Calculated properties

CaCN₂(011̄2)/PbTe(110) heterojunction by r²SCAN+rVV10 with HSE06 band edges (remark: this method missed its lab check) -> band offset CBM(CaCN₂) − CBM(PbTe) 3.39 eV
PbSe(111)/Ag₅SbS₄(010) heterojunction by r²SCAN+rVV10 with HSE06 band edges (remark: this method missed its lab check) -> band offset CBM(PbSe) − CBM(Ag₅SbS₄) 0.20 eV
NiO(100)/PbSe(100) heterojunction by r²SCAN+rVV10 with HSE06 band edges (remark: this method missed its lab check) -> band offset CBM(NiO) − CBM(PbSe) 3.42 eV
Ca₄As₂O(001)/Bi₄Ge₃O₁₂(100) heterojunction by r²SCAN+rVV10 with HSE06 band edges (remark: this method missed its lab check) -> band offset CBM(Ca₄As₂O) − CBM(Bi₄Ge₃O₁₂) 0.03 eV
I4mm Pb2ZrTiO6(110) [perovskite (100)] on I-4 ZnGa2Te4(100) by r²SCAN+rVV10 with HSE06 band edges (remark: this method missed its lab check) -> band offset CBM(Pb₂ZrTiO₆) − CBM(ZnGa₂Te₄) 1.45 eV
F-43m ZnTe(110) on Pna21 BiInO3(010) by r²SCAN+rVV10 with HSE06 band edges (remark: this method missed its lab check) -> band offset CBM(ZnTe) − CBM(BiInO₃) -0.01 eV
AlInAs₂(100) [zincblende (110)]/Bi₂Sn₂O₇(110) heterojunction by r²SCAN+rVV10 with HSE06 band edges -> band offset CBM(AlInAs₂) − CBM(Bi₂Sn₂O₇) -0.36 eV
Pm-3m Ca3BiN(100) on Pnna GeAsSe(001) by r²SCAN+rVV10 with HSE06 band edges (remark: this method missed its lab check) -> band offset CBM(Ca₃BiN) − CBM(GeAsSe) -0.04 eV
Cmcm TlI(111) on R-3m NaHoS2(0001) by r²SCAN+rVV10 with HSE06 band edges (remark: 4f levels left out; this method missed its lab check) -> band offset CBM(TlI) − CBM(NaHoS₂) -0.56 eV
PbF₂(110)/RbBr(110) heterojunction by r²SCAN+rVV10 with HSE06 band edges (remark: this method missed its lab check) -> band offset CBM(PbF₂) − CBM(RbBr) -0.73 eV
PbSe(110)/SrNb₂O₆(010) heterojunction by r²SCAN+rVV10 with HSE06 band edges (remark: this method missed its lab check) -> band offset CBM(PbSe) − CBM(SrNb₂O₆) -0.84 eV
BiOCl(001)/Ba₂Bi₂O₅(100) heterojunction by r²SCAN+rVV10 with HSE06 band edges (remark: this method missed its lab check) -> band offset CBM(BiOCl) − CBM(Ba₂Bi₂O₅) -0.39 eV
SiGe(110)/CuGaSe₂(110) heterojunction by hybrid DFT (HSE06) (remark: not checked against measurements) -> band offset CBM(SiGe) − CBM(CuGaSe₂) 0.33 eV
Si₃Ge(112) [diamond structure (110)]/CuGaS₂(110) heterojunction by r²SCAN+rVV10 with HSE06 band edges (remark: not checked against measurements) -> band offset CBM(Si₃Ge) − CBM(CuGaS₂) -0.26 eV
BaGeO₃(001)/CdSnAs₂(110) heterojunction by r²SCAN+rVV10 with HSE06 band edges (remark: this method missed its lab check) -> band offset CBM(BaGeO₃) − CBM(CdSnAs₂) 2.18 eV
SrMg₂Bi₂(0001)/Bi₂Se₃O₁₀(100) heterojunction by r²SCAN+rVV10 with HSE06 band edges (remark: this method missed its lab check) -> band offset CBM(SrMg₂Bi₂) − CBM(Bi₂Se₃O₁₀) -0.06 eV